Computed values

[WC] anhydrous copper nitroprusside (C5CuFeN6O), (110) in-plane biaxial strain of +0.8%: largest spin moment on one atom = 0.620 μB
[BEEF-vdW] Ni2Pd8Ga (C2/m) (remark: doubtful: it includes the strain energy of another functional's geometry): formation energy = -0.11 eV per atom
[HSE06] LuNi2Ge2 (I4/mmm): volume = 15.6 Å³ per atom
[r2SCAN] Al7N2PSb4 (#160): volume = 22.2 Å³ per atom
[r2SCAN] CdMgSe6Zn4 (#156), [1-100] axis strained uniaxially by -1.5%: volume = 24.1 Å³ per atom
[PBEsol] Ge4Lu3Sc (#8): volume = 20.0 Å³ per atom
[MS0] AsS2 (#205) (remark: doubtful: it includes the strain energy of another functional's geometry): formation energy = 0.32 eV per atom
[BLYP] GeTi8 (#139), [110] axis strained uniaxially by +2%: density of states within about 0.2 eV of the Fermi level = 1.262 states/eV per atom
[HISS+SOC] NbW7 (P4/mmm), at 4 GPa: density of states within about 0.2 eV of the Fermi level = 0.221 states/eV per atom
[vdW-DF3-opt2] PPbZr2 (#194), (10-10) in-plane biaxial strain of -0.5% (remark: doubtful: the average over energy may be far from the value at the Fermi level itself, and can even change the other way): density of states within about 0.2 eV of the Fermi level = 0.750 states/eV per atom
[PBEsol] Fe3RuZn4 (#123): magnetic moment = 0.93 μB per atom
[LDA] Br12CrCs4Si (#166): density of states within about 0.4 eV of the Fermi level = 0.742 states/eV per atom, spin polarisation near the Fermi level = 30.08 %, largest spin moment on one atom = 2.201 μB